Computed values

InSb:Zn (F-43m, N_Zn = 9.0×10²⁰ cm⁻³, 6.25% of In sites), ordered neutral dopants, r2SCAN+rVV10 lattice parameters of the pristine host, spin-orbit coupling neglected by HSE06 on r²SCAN geometries (remark: this method missed its lab check) -> Burstein–Moss shift ΔEBM (undoped host, rigid bands, same hole concentration) 0.608 eV, hole optical mass from rigid-band filling of the pure host to the same carrier concentration 0.393 m0, ħω_p (unscreened, undoped host in the RBA, equal hole density) 1.78 eV
ZnS in F4̄3m, cubic, N_S substitutional defect at a 30° Shockley partial with Zn core, Burgers vector 1/6⟨112⟩, line along ⟨110⟩, glide plane (111), core structure: glide set, unreconstructed, one defect per 15.2 Å of line by HSE06 on r²SCAN geometries (remark: the same calculation in r2SCAN missed its lab check in Si; includes the potential of a charged line, which depends on the cell) -> defect–dislocation interaction energy at defect charge q = -1, with attraction counted as positive 0.89 eV
wurtzite ZnO in P63mc, Ni on Zn's site, charge 0, spin 1, about Cs symmetry, nucleus: O with 4 Zn at 1.97 to 1.98 Å, 4.95 Å from the atom with the most spin by DD-PBE0 on HSE06 geometries -> isotropic part of the ¹⁷O hyperfine tensor -0.74 MHz, uniaxial hyperfine constant b of the oxygen-17 nucleus (A∥ = a + 2b) -0.21 MHz, ¹⁷O quadrupole coupling constant -0.10 MHz, site spin magnetisation (Voronoi-cell integration) 0.002 electrons
monoclinic HfO₂ in P2₁/c, monoclinic, (Sn_Hf + Nb_Hf) complex, charge 0, spin 1/2, about C1 symmetry, nucleus: Hf with 7 O at 2.05 to 2.25 Å, 3.4 Å from the atom with the most spin by r²SCAN on HSE06 geometries -> site spin magnetisation (Voronoi-cell integration) 0.009 electrons
amorphous Al₂O₃ (7.2 OH/nm²), etch step *Al + *OH + HI(g) → *Al-I + H2O(g) (HI turning OH into H2O), 1.11 nm² surface cell by RPBE//r²SCAN+rVV10 (remark: not checked against measurements; one patch of a glass that a learned potential made; the surface is metastable, as it has a lower form) -> energy of adsorption before the reaction step (negative if bound) 0.07 eV, lowest reaction energy found among the sites, separated reactants to separated products -0.42 eV
O vacancy with one H inside, in amorphous InLaO (cation ratio In:La = 5:1), averaged over sites by r²SCAN + transition-state theory (remark: a learned potential made the glass; not checked against measurements; in r2SCAN it would probably ionise first at some sites) -> log10 k_hop(100 °C) in s⁻¹, minimum-Ea H migration between metal cations, defect charge +1 -16.3, log10 k_hop(250 °C) in s⁻¹, minimum-Ea H migration between metal cations, defect charge +1 -7.8, log10 k_hop(400 °C) in s⁻¹, minimum-Ea H migration between metal cations, defect charge +1 -3.1
CF adsorbate on a distorted, bare cubic TaN(100) slab, not dissociated, surface concentration 0.65E14 cm-2 by vdW-DF2 (remark: distant slab atoms move, so it may depend on the cell's size; the thin slab distorts; the surface is metastable, as it has a lower form; at best metastable, as a reacted form is lower in r2SCAN+rVV10) -> minimum C-Ta distance between adsorbate C and surface Ta 2.21 angstrom
the reaction HCOOH* → HCOO* + H* on Mo(321) precovered with 9.0 CO per nm², 1.11 nm² cell by optB88-vdW//rev-vdW-DF2 (remark: the same calculation in rev-vdW-DF2 missed its lab check on clean surfaces' barriers; the surface itself rearranges; the layer has a lower arrangement that the search missed; the search may have missed a lower arrangement of the layer) -> Ea from the adsorbed reactant 0.85 eV
Sc at the coincidence interface of Cu(111) with bcc Ta(110), areal solute density 1/0.78 nm⁻², commensurate 14:10 surface cells, θ = 10.2°, ε(Ta) = 3.1%, -2.7% by RPBE (remark: the same calculation in r2SCAN missed its lab check; an idealized interface, with no sites tried inside the Ta; the conductor would break within itself first) -> Rice-Wang change in work of separation per solute atom, solute on the Cu fracture surface (negative if embrittling) 0.14 eV
amorphous InGaZnO₄ surface with 6.9 OH groups per nm², band of the Al-O stretch of OH bonded to Al, Ga and In (mixed with the Ga-O stretch of O bonded to Al, Ga and In; 2 modes per cell) at the reacting site after the step O-H* + O-AlMe2* → (O)2AlMe* + CH4 (earlier: AlMe3 monomer binds at O-H and loses Me as CH4), cell area 1.2 nm² by PBEsol (remark: not checked against measurements; one small patch, and a learned potential made the glass; another conformer than in r2SCAN+rVV10; the product may have lower forms; rough, from few k-points) -> IIR per cell (in-plane, x + y) 320 km/mol
amorphous Ga-Zn oxide (Ga:Zn = 1:2), Zn atom (bonded to 4 O at 1.88 to 2.11 Å), defect-free, quenched sample 4 by r²SCAN with semicore states (remark: such values missed their lab check; a learned potential made the glass) -> ⁶⁷Zn NMR quadrupolar coupling parameter C_Q -26.2 MHz
Co(0001) with 4.8 Cl per nm² on its terrace, etch step *CoCl + *Cl → CoCl2(g) (the Co is an adatom, and takes Cl from the terrace), 0.84 nm² cell by r²SCAN+rVV10 (remark: the saddle may be that of another motion) -> zero-point-energy contribution to the activation barrier -0.01 eV
w-AlN, (Nᵢ + Ge_Al) complex, charge +1, spin 1/2, about Cs symmetry, nucleus: N with 1 N at 1.34 Å, 1 Ge at 1.83 Å and 1 Al at 1.88 Å, part of the defect and with the most spin by HSE06 -> principal component of A(¹⁴N) with the smallest absolute value -7.38 MHz, ¹⁴N principal hyperfine coupling constant (middle by magnitude) -8.59 MHz, largest-magnitude principal component of the nitrogen-14 hyperfine interaction 81.9 MHz, core-polarization contribution to the ¹⁴N isotropic hyperfine coupling constant -29.9 MHz
the reaction Ru(Me-amd)2(CO)2* → Ru(Me-amd)2(CO)* + CO* on Ru(10-15) precovered with 5.9 CO per nm², 1.69 nm² cell, Me-amd: N,N'-dimethylacetamidinate by RPBE//rev-vdW-DF2 (remark: the saddle has no imaginary mode on a rigid slab; the reactant is unbound in this method, so this means little) -> Ea from the adsorbed reactant 0.36 eV
splitting of Hf(HBr)(NH₂)Br₃* into Hf(NH₂)Br₃* + HBr* on the mixed hafnium/nitrogen-terminated HfN(100) surface by RPBE//rev-vdW-DF2 (remark: freeing the products takes more than this barrier; a reactant or product has no intact minimum; the top lies below the separated reactants or products) -> Ea from the adsorbed reactant -0.01 eV
amorphous indium gallium zinc oxide with an atomic ratio of In:Ga:Zn = 1:1:2, Zn atom (bonded to 4 O; 2.72 Å from the defect) at interstitial H (charge +1; as a hydroxyl; nearest metals Ga at 2.5 Å, In at 2.7 Å, Zn at 2.7 Å, Zn at 2.7 Å and Zn at 2.9 Å) by LAK on r²SCAN geometries (remark: such values missed their lab check; a learned potential made the glass) -> ⁶⁷Zn NMR quadrupolar coupling parameter C_Q 10.6 MHz
Bi adatom on bare ZrN(100), unreacted with the surface by PBEsol (remark: the same calculation in r2SCAN+rVV10 missed its lab check) -> Eb = E_slab + E_atom − E_slab+atom 3.09 eV
WSe₂ monolayer, one impact of a neutral 25 eV Ar atom, perpendicular impact, aimed 1.12 Å laterally from a surface Se at the very top and 1.16 Å from a W atom 1.7 Å beneath the top, 0 K slab by r²SCAN molecular dynamics (remark: not checked against measurements; one trajectory, not a mean) -> final count N_broken of broken slab bonds 0.00
F⁻ attack on a TaO(OH)₂-OTaO(OH)₂ cluster representing Ta₂O₅ with Ta–O bond rupture in aqueous medium, with 6 extra explicit water molecules and 1 M etchant, route where the new group first attaches to the metal by LC-ωPBE-D3(BJ)/SMD//B3LYP-D4 (remark: this method missed its lab check; includes the metal's uptake of water; the metal may hold too few waters; forms with a further bridge, which can be much lower, were left out) -> ΔGPC relative to isolated reactants (T = 25 °C) -108.8 kJ mol⁻¹
hydroxylated α-cristobalite SiO₂(101) with 4.9 single silanols per nm², reaction O-VOCl2* + NH3 → O-VOCl(NH2)* + HCl (co-reactant's ligand exchange; following O-H* + VOCl3 → O-VOCl2* + HCl; the grafted V is bonded to one O of the surface), 1.63 nm² surface cell by transition-state theory on rev-vdW-DF2//r²SCAN+rVV10 (remark: r2SCAN+rVV10 missed its lab check on barriers; the products lie above the transition state) -> log10 r (r in s⁻¹ per free site), from the gas phase at 1 Torr and 100 °C -0.2, log10 r (r in s⁻¹ per free site), from the gas phase at 1 Torr and 200 °C 0.1, log10 r (r in s⁻¹ per free site), from the gas phase at 1 Torr and 300 °C 0.4, log10 r (r in s⁻¹ per free site), from the gas phase at 1 Torr and 400 °C 0.5, log10[k(100 °C)/s⁻¹], starting from the adsorbed state 1.6, log10[k(200 °C)/s⁻¹], starting from the adsorbed state 4.0
Mo in place of one Ti atom 3.1 Å below the Si/Ti-terminated TiSi(210) surface, axes b < c < a by r²SCAN+rVV10 on rescaled rev-vdW-DF2 geometries (remark: the same calculation in rev-vdW-DF2 missed its lab check on pure metals) -> energy to replace one titanium atom with molybdenum using the elemental solids as reservoirs 0.87 eV, segregation energy relative to the equivalent site 5.1 Å below the surface (negative if this site is favored) -0.10 eV
amorphous indium gallium zinc oxide with an atomic ratio of In:Ga:Zn = 3:2:1, In atom (bonded to 6 O at 2.07 to 2.29 Å) (the lower in coupling of 2 such), quenched structure 5, no defects by r²SCAN with semicore states (remark: such values missed their lab check, which had only other elements; a learned potential made the glass) -> C_Q(¹¹⁵In) -283 MHz
reaction Al(EtCp)(CH3)2* → Al(CH3)2* + (EtCp)* on Al-terminated NiAl(100) by RPBE//rev-vdW-DF2 (remark: this method puts whole depositions too far uphill; an adsorbate's ring lies on the surface, and has nearly left its metal) -> reaction energy E_rxn, non-interacting separate adsorbates -0.92 eV
gaseous LaH(NMe2)2, name: bis(dimethylamido)hydridolanthanum by r²SCAN-D4//ωB97X-D3(BJ) (remark: not checked against measurements) -> vertical ionization potential 6.91 eV, AIE 6.56 eV, vertical electron affinity EA_v 0.41 eV, adiabatic electron affinity EA_ad 0.47 eV, VDE (anion) 0.57 eV